Calculated properties

Q: What does WC give for SnSr4Te5 [I4/mmm, #139] ([001] axis strained uniaxially by +0.75%)?
A: The strain-induced change in total energy is 0.588 meV per atom and the axial stress under uniaxial loading (tensile positive) is 0.699 GPa.